* rhombohedral Ca₂NH(112̄0) slab [R3̄m], slab thickness = 10.6 Å: HISS E_vac − E_VBM 3.5 eV
* tetragonal ordered Ge₀.₇₅Si₀.₂₅(110) slab [I4̄2d], H-passivated thin film, t = 7.9 Å: HSE06 E_vac − E_VBM 4.8 eV
* orthorhombic zinc gallium tin antimonide (ZnGaSnSb₃) [Imm2], (010) slab, slab thickness = 8.9 Å: LDA E_vac − E_VBM 4.6 eV
* monoclinic barium gold nitride (Ba₂AuN₂) [C2/c], (010) slab, slab thickness = 4.3 Å: HSE06 E_vac − E_VBM 1.7 eV
* hexagonal lithium sulfide (Li₂S) [P6₃/mmc], (112̄0) slab, slab thickness = 3.9 Å: r2SCAN E_vac − E_VBM 4.9 eV
* HfSeTe [C2/m], sheet, 1 layer: HSE06+D3(BJ) (remark: doubtful: this k-mesh is coarse for a metal) E_vac − E_VBM 5.2 eV
* Mn2GeO4 [Pbam], (010) surface, 4.6 Å film: HSE06 (remark: not the ground state) E_vac − E_VBM 4.7 eV
* orthorhombic ordered YSc₀.₅In₀.₅N₂(110) slab [Pmm2], slab thickness = 8.4 Å: HSEsol E_vac − E_VBM 3.7 eV
* tetragonal silver bismuth fluoride (AgBiF₄) [P4/mmm], (101) slab, slab thickness = 13.0 Å: LAK E_vac − E_VBM 6.7 eV
* orthorhombic ordered In₀.₆Al₀.₄As₀.₈Sb₀.₂(010) slab [Imm2], slab thickness = 8.5 Å: vdW-DF-cx E_vac − E_VBM 4.8 eV
* monoclinic rubidium vanadium selenide (Rb₂VSe₅) [C2], (001) slab, slab thickness = 14.8 Å: HSE06 (remark: not the ground state) E_vac − E_VBM 4.5 eV
* monoclinic ordered Ga₀.₈Al₀.₂P₀.₈Sb₀.₂(010) slab [Cm], slab thickness = 3.9 Å: HSE06 E_vac − E_VBM 5.9 eV